DFT results

Within r2SCAN, Cu4SiP [R-3m] is found to have a formation energy of -0.03 eV atom⁻¹.

Within LDA, Hf3Se2S3Te [#1] (remark: doubtful: it includes the strain energy of another functional's geometry) is found to have a formation energy of -1.41 eV atom⁻¹.

MgTaN2 [#141] was studied in LDA, where its formation energy equals -1.49 eV atom⁻¹.

Rh2AgZn3 [#123] was studied in SevenNet-l3i5 (machine-learned potential), where its formation energy equals -0.35 eV atom⁻¹.

BaMgAg2In2 [#164] was studied in r²SCAN+SOC, where its formation energy equals -0.34 eV atom⁻¹.

Within HSE06, YSc3Zn4 [#123] (remark: doubtful: it includes the strain energy of another functional's geometry) is found to have a formation energy of -0.39 eV atom⁻¹.

AgCuC2 [#12] was studied in PBEsol, where its formation energy equals 1.82 eV atom⁻¹.

MgZnSe2 [#122] was studied in PBEsol, where its formation energy equals -0.93 eV atom⁻¹.